Simulation summary

- CeRuPO (space group P4/nmm, tetragonal), (100) surface plane, slab thickness = 7.9 Å: PBEsol mean distance to the nearest neighbour 2.255 Å, distance between the film's outermost nuclei 5.979 Å, shortest distance between two atoms 2.198 Å
- Sn2CGe (space group P3m1), (11-20) surface, 3.9 Å film: PBE mean distance to the nearest neighbour 2.221 Å, distance between the film's outermost nuclei 3.305 Å, shortest distance between two atoms 2.071 Å
- intermetallic ScVMnCo (space group P4mm, tetragonal), (110) surface plane, slab thickness = 8.3 Å: PBEsol (remark: doubtful) mean distance to the nearest neighbour 2.372 Å, distance between the film's outermost nuclei 6.866 Å, shortest distance between two atoms 2.224 Å
- cobalt monoselenide (space group P4/nmm, tetragonal), sheet, layer count 4: PBE+D3(BJ) mean distance to the nearest neighbour 2.304 Å, height between the outermost atoms 18.85 Å, mean spacing of the layers 5.314 Å
- intermetallic AuAg (space group R3̄m, rhombohedral), (112̄0) surface plane, slab thickness = 8.6 Å: PBEsol mean distance to the nearest neighbour 2.793 Å, distance between the film's outermost nuclei 7.135 Å, shortest distance between two atoms 2.767 Å
- dipalladium silicide (space group P6̄2m, hexagonal), (101̄0) surface plane, slab thickness = 16.8 Å: PBEsol mean distance to the nearest neighbour 2.426 Å, distance between the film's outermost nuclei 15.25 Å, shortest distance between two atoms 2.353 Å
- stannite Cu2CdGeSe4 (space group I-42m), (100) surface, 5.7 Å film: PBEsol mean distance to the nearest neighbour 2.329 Å, distance between the film's outermost nuclei 5.769 Å, shortest distance between two atoms 2.285 Å
- anti-NiAs-type niobium(III) nitride, (101̄0) surface plane, slab thickness = 5.2 Å: PBE mean distance to the nearest neighbour 2.133 Å, distance between the film's outermost nuclei 3.791 Å, shortest distance between two atoms 2.117 Å
- In₂S₂Se (space group C2, monoclinic), (100) surface plane, slab thickness = 19.8 Å: PBE mean distance to the nearest neighbour 2.579 Å, distance between the film's outermost nuclei 18.31 Å, shortest distance between two atoms 2.502 Å
- ordered Sc₀.₈In₀.₂N (space group Immm, orthorhombic), (010) surface plane, slab thickness = 4.5 Å: r2SCAN mean distance to the nearest neighbour 2.169 Å, distance between the film's outermost nuclei 2.441 Å, shortest distance between two atoms 2.116 Å
- ordered Hf₀.₅Zr₀.₅ (space group P6̄m2, hexagonal), (112̄0) surface plane, slab thickness = 9.5 Å: PBEsol mean distance to the nearest neighbour 3.004 Å, distance between the film's outermost nuclei 7.697 Å, shortest distance between two atoms 2.969 Å
- intermetallic Co₃Pd₂ (space group C2/m, monoclinic), (001) surface plane, slab thickness = 4.1 Å: PBEsol mean distance to the nearest neighbour 2.403 Å, distance between the film's outermost nuclei 3.218 Å, shortest distance between two atoms 2.327 Å